O2 adsorbed on Ir(211) precovered with 9.1 O per nm², 1.09 nm² cell / rev-vdW-DF2 (remark: the layer rearranges into a higher form than its reference, and a lower one may exist; the layer has a lower arrangement that the search missed; the search may have missed a lower arrangement of the layer) / net Bader charge of the adsorbate: -0.61 e / adsorption-induced work function change: 0.07 eV / harmonic ν$_{max}$ of the adsorbate: 747 cm⁻¹
(CH$_3$)$_3$CNH$_2$ adsorbed on Ru(0001) precovered with 2.9 tmm per nm², 1.02 nm² cell, tmm: trimethylenemethane / rev-vdW-DF2 / net Bader charge of the adsorbate: 0.01 e / adsorption-induced work function change: -0.36 eV / harmonic ν$_{max}$ of the adsorbate: 3416 cm⁻¹